Computed values

According to GGA-PBE, tetragonal CsSnClIBr (P4/mmm) (+1.2% uniaxial strain along [100]) has an effective mass of electrons of 0.12 m_0. At the r²SCAN level, trigonal NiAl₂ (P3̄m1) shows a cell volume per atom of 13.4 Å^3/atom. At the GGA-PBEsol level, trigonal MgZn₂O₃ (P3m1) shows an a of 3.254 Å, a lattice constant c of 15.52 Å, a ρ of 4.737 g/cm3, an average nearest-neighbor distance of 1.973 Å, a minimum distance from Zn to its nearest neighbors of 1.975 Å and a largest Zn–ligand distance in the first coordination shell of 1.989 Å. At the GGA-PBEsol level, tetragonal V₂MoS₆ (P4₂/mnm) (at 5 GPa) shows a near-Fermi-level density of states (DOS, window half-width ≈ 0.4 eV) of 0.643 states/eV per atom. At the AM05 level, L12 Fe₃Au shows a cell volume per atom of 12.8 Å^3/atom. At the PBE+D3(BJ) level, hexagonal FeTaP₂I₂ (P6̄m2) shows a near-Fermi-level density of states (DOS, window half-width ≈ 0.2 eV) of 0.611 states/eV per atom, a DOS spin polarization near E_F of -38.13 % and a highest spin moment of any atom of 1.458 μB. At the PET-OMAD-S (machine-learned potential) level, a sheet of MoS2 (-2% uniaxial strain along a shortest lattice vector) shows a wavenumber of the lowest-lying optical phonon at the Brillouin zone centre (negative if imaginary) of 266.2 1/cm. According to GGA-PBEsol, CsCl-type MgAu has an elastic stiffness constant C44 of 58.19 GPa. According to Stillinger-Weber (force field), trigonal CdZnSSe (P3m1) has a cell volume per atom of 23.8 Å^3/atom. At the PET-OMAD-S (machine-learned potential) level, Ga3AlP4 (Amm2) (-2% biaxial strain in the (001) plane) shows a cell volume per atom of 19.8 Å^3/atom. According to GGA-PBEsol, rhombohedral Al₄P₃As (R3m) has an elastic stiffness constant C13 of 44.50 GPa, an elastic stiffness constant C33 of 159.9 GPa and an elastic stiffness constant C44 of 38.79 GPa. According to GGA-PBE, monoclinic In₂GaAlN₄ (Cm) (-2% uniaxial strain along [100]) has a cell volume per atom of 13.4 Å^3/atom. At the rVV10 level, PbMgSe2 (P3m1) shows a formation energy from the elements of -0.76 eV atom⁻¹. According to LDA, Ta2MnFe (P4/mmm) has a calculated bandgap energy of 0.00 eV. According to GGA-PBEsol, orthorhombic KLaSn₂O₆ (Amm2) (+2% biaxial strain in the (010) plane, other dimensions held) has a calculated bandgap energy of 0.46 eV. At the GGA-PBEsol level, orthorhombic FeNiB (Ima2) shows a magnetization M of 0.69 μ_B/atom.